Simulation summary

According to detailed balance with unit sticking on rev-vdW-DF2, MoBr3 adsorbed on the Mo (321) facet (remark: this method missed its lab check on binding energies; some starts fell apart, so it may be short-lived) has a log10 of the rate constant for desorption in s⁻¹ at 200 °C of -45.1, a log10 of the rate constant for desorption in s⁻¹ at 300 °C of -34.1 and a log10 of the rate constant for desorption in s⁻¹ at 400 °C of -26.4.
According to detailed balance with unit sticking on optB88-vdW//rev-vdW-DF2, the NH3 adsorbate on a Ni/Si-terminated NiSi(010) slab (bulk axes b < a < c) (remark: the same calculation in rev-vdW-DF2 missed its lab check on binding energies) has a log10 of the rate constant for desorption in s⁻¹ at 200 °C of 5.5, a log10 of the rate constant for desorption in s⁻¹ at 300 °C of 7.3 and a log10 of the rate constant for desorption in s⁻¹ at 400 °C of 8.5.
According to detailed balance with unit sticking on optB88-vdW//rev-vdW-DF2, Al(CH3)2F adsorbed on Al-terminated Al3Ta(110) (remark: the same calculation in rev-vdW-DF2 missed its lab check on binding energies) has a log10 of the rate constant for desorption in s⁻¹ at 200 °C of 2.7, a log10 of the rate constant for desorption in s⁻¹ at 300 °C of 5.4 and a log10 of the rate constant for desorption in s⁻¹ at 400 °C of 7.2.
According to detailed balance with unit sticking on optB88-vdW//rev-vdW-DF2, C2H4 adsorbed on the Ir (211) facet (remark: the same calculation in rev-vdW-DF2 missed its lab check on binding energies) has a log10 of the rate constant for desorption in s⁻¹ at 200 °C of -3.6, a log10 of the rate constant for desorption in s⁻¹ at 300 °C of -0.1 and a log10 of the rate constant for desorption in s⁻¹ at 400 °C of 2.3.
According to detailed balance with unit sticking on rev-vdW-DF2, CO adsorbed on the Al-terminated (110) surface of γ-TiAl (remark: this method missed its lab check on binding energies) has a log10 of the rate constant for desorption in s⁻¹ at 200 °C of -0.1, a log10 of the rate constant for desorption in s⁻¹ at 300 °C of 2.8 and a log10 of the rate constant for desorption in s⁻¹ at 400 °C of 4.8.
According to detailed balance with unit sticking on r2SCAN+rVV10//rev-vdW-DF2, CH3C(CH3)O adsorbed on W(110) (remark: the same calculation in rev-vdW-DF2 missed its lab check on binding energies) has a log10 of the rate constant for desorption in s⁻¹ at 200 °C of -5.3, a log10 of the rate constant for desorption in s⁻¹ at 300 °C of -1.2 and a log10 of the rate constant for desorption in s⁻¹ at 400 °C of 1.6.
According to detailed balance with unit sticking on r2SCAN+rVV10//rev-vdW-DF2, CuF adsorbed on the Cu (111) facet (remark: the same calculation in rev-vdW-DF2 missed its lab check on binding energies) has a log10 of the rate constant for desorption in s⁻¹ at 200 °C of -14.7, a log10 of the rate constant for desorption in s⁻¹ at 300 °C of -9.5 and a log10 of the rate constant for desorption in s⁻¹ at 400 °C of -5.8.
At the detailed balance with unit sticking on optB88-vdW//rev-vdW-DF2 level, Ru(tmm)(CO)3 adsorbed on Ru/Si-terminated CsCl-type RuSi(110) (tmm: trimethylenemethane) (remark: the same calculation in rev-vdW-DF2 missed its lab check on binding energies) shows a log10 of the rate constant for desorption in s⁻¹ at 200 °C of 11.2, a log10 of the rate constant for desorption in s⁻¹ at 300 °C of 12.1 and a log10 of the rate constant for desorption in s⁻¹ at 400 °C of 12.7.
At the detailed balance with unit sticking on rev-vdW-DF2 level, cyclo[CH(SiH3)CHCHCHCH] on Si-terminated PtSi(011) (axes b < a < c) (remark: this method missed its lab check on binding energies) shows a log10 of the rate constant for desorption in s⁻¹ at 200 °C of -2.3, a log10 of the rate constant for desorption in s⁻¹ at 300 °C of 1.3 and a log10 of the rate constant for desorption in s⁻¹ at 400 °C of 3.8.
According to detailed balance with unit sticking on r2SCAN+rVV10//rev-vdW-DF2, surface-bound CH3I on silicon-terminated C54-TiSi2(111) (remark: the same calculation in rev-vdW-DF2 missed its lab check on binding energies) has a log10 of the rate constant for desorption in s⁻¹ at 200 °C of 9.5, a log10 of the rate constant for desorption in s⁻¹ at 300 °C of 10.5 and a log10 of the rate constant for desorption in s⁻¹ at 400 °C of 11.1.
At the detailed balance with unit sticking on rev-vdW-DF2 level, CH2CHCHCO adsorbed on the Ru (0001) facet (remark: this method missed its lab check on binding energies) shows a log10 of the rate constant for desorption in s⁻¹ at 200 °C of -15.8, a log10 of the rate constant for desorption in s⁻¹ at 300 °C of -9.7 and a log10 of the rate constant for desorption in s⁻¹ at 400 °C of -5.5.
According to detailed balance with unit sticking on rev-vdW-DF2, MoO2Br2 adsorbed on Si-terminated Mo3Si(110) (remark: this method missed its lab check on binding energies) has a log10 of the rate constant for desorption in s⁻¹ at 200 °C of -16.5, a log10 of the rate constant for desorption in s⁻¹ at 300 °C of -10.4 and a log10 of the rate constant for desorption in s⁻¹ at 400 °C of -6.2.
According to detailed balance with unit sticking on r2SCAN+rVV10//rev-vdW-DF2, CH3C(CH2)NC(CH3)NC(CH3)CH3 on δ-Ni2Si(100), Ni-terminated, in the b < a < c axis setting (remark: the same calculation in rev-vdW-DF2 missed its lab check on binding energies) has a log10 of the rate constant for desorption in s⁻¹ at 200 °C of -14.2, a log10 of the rate constant for desorption in s⁻¹ at 300 °C of -8.1 and a log10 of the rate constant for desorption in s⁻¹ at 400 °C of -3.8.
According to detailed balance with unit sticking on rev-vdW-DF2, SiBr2Cl2 adsorbed on Mo/Si-terminated tetragonal MoSi2(110) (remark: this method missed its lab check on binding energies) has a log10 of the rate constant for desorption in s⁻¹ at 200 °C of -6.7, a log10 of the rate constant for desorption in s⁻¹ at 300 °C of -2.7 and a log10 of the rate constant for desorption in s⁻¹ at 400 °C of 0.1.
At the detailed balance with unit sticking on rev-vdW-DF2 level, CH3CCH on Si-terminated Mo5Si3(110) (remark: this method missed its lab check on binding energies) shows a log10 of the rate constant for desorption in s⁻¹ at 200 °C of -9.5, a log10 of the rate constant for desorption in s⁻¹ at 300 °C of -4.8 and a log10 of the rate constant for desorption in s⁻¹ at 400 °C of -1.4.
At the detailed balance with unit sticking on rev-vdW-DF2 level, CH3CH2CH3 adsorbed on Si-terminated MnP-type RhSi(011) (axes b < a < c) (remark: this method missed its lab check on binding energies) shows a log10 of the rate constant for desorption in s⁻¹ at 200 °C of 11.6, a log10 of the rate constant for desorption in s⁻¹ at 300 °C of 12.1 and a log10 of the rate constant for desorption in s⁻¹ at 400 °C of 12.4.
At the detailed balance with unit sticking on r2SCAN+rVV10//rev-vdW-DF2 level, Al(acac)Cl2 on the Al/Ni-terminated NiAl(110) surface (acac: acetylacetonate) (remark: the same calculation in rev-vdW-DF2 missed its lab check on binding energies) shows a log10 of the rate constant for desorption in s⁻¹ at 200 °C of 6.3, a log10 of the rate constant for desorption in s⁻¹ at 300 °C of 8.2 and a log10 of the rate constant for desorption in s⁻¹ at 400 °C of 9.6.
According to detailed balance with unit sticking on RPBE//rev-vdW-DF2, RhCl(PF3)2 adsorbed on the Rh (211) facet (remark: the same calculation in rev-vdW-DF2 missed its lab check on binding energies; a bond is so stretched that an adsorbate may be little more than its pieces; some starts fell apart, so it may be short-lived) has a log10 of the rate constant for desorption in s⁻¹ at 200 °C of -5.3, a log10 of the rate constant for desorption in s⁻¹ at 300 °C of -1.4 and a log10 of the rate constant for desorption in s⁻¹ at 400 °C of 1.4.
According to detailed balance with unit sticking on optB88-vdW//rev-vdW-DF2, cyclo[CH2CH2CH2CH2CHCH] adsorbed on Pt(111) (remark: the same calculation in rev-vdW-DF2 missed its lab check on binding energies) has a log10 of the rate constant for desorption in s⁻¹ at 200 °C of 1.8, a log10 of the rate constant for desorption in s⁻¹ at 300 °C of 4.5 and a log10 of the rate constant for desorption in s⁻¹ at 400 °C of 6.3.
At the detailed balance with unit sticking on optB88-vdW//rev-vdW-DF2 level, CH3C(CH2)CH3/RhAl(110) with mixed Al/Rh termination (remark: the same calculation in rev-vdW-DF2 missed its lab check on binding energies) shows a log10 of the rate constant for desorption in s⁻¹ at 200 °C of 8.4, a log10 of the rate constant for desorption in s⁻¹ at 300 °C of 10.0 and a log10 of the rate constant for desorption in s⁻¹ at 400 °C of 11.0.
At the detailed balance with unit sticking on rev-vdW-DF2 level, CH4/Al3Sc(111) with mixed Al/Sc termination (remark: this method missed its lab check on binding energies) shows a log10 of the rate constant for desorption in s⁻¹ at 200 °C of 11.5, a log10 of the rate constant for desorption in s⁻¹ at 300 °C of 11.7 and a log10 of the rate constant for desorption in s⁻¹ at 400 °C of 11.8.
At the detailed balance with unit sticking on optB88-vdW//rev-vdW-DF2 level, Al(C2H5)Cl2/IrAl(110) with mixed Al/Ir termination (remark: the same calculation in rev-vdW-DF2 missed its lab check on binding energies) shows a log10 of the rate constant for desorption in s⁻¹ at 200 °C of -3.3, a log10 of the rate constant for desorption in s⁻¹ at 300 °C of 0.3 and a log10 of the rate constant for desorption in s⁻¹ at 400 °C of 2.9.
According to detailed balance with unit sticking on RPBE//rev-vdW-DF2, CHCCHCCF2 adsorbed on Al-terminated theta-CuAl2(001) (remark: the same calculation in rev-vdW-DF2 missed its lab check on binding energies) has a log10 of the rate constant for desorption in s⁻¹ at 200 °C of -10.9, a log10 of the rate constant for desorption in s⁻¹ at 300 °C of -5.6 and a log10 of the rate constant for desorption in s⁻¹ at 400 °C of -1.9.
At the detailed balance with unit sticking on rev-vdW-DF2 level, Al(CH3)Cl2/CoAl(110) with mixed Al/Co termination (remark: this method missed its lab check on binding energies; some starts fell apart, so it may be short-lived) shows a log10 of the rate constant for desorption in s⁻¹ at 200 °C of -1.1, a log10 of the rate constant for desorption in s⁻¹ at 300 °C of 2.0 and a log10 of the rate constant for desorption in s⁻¹ at 400 °C of 4.1.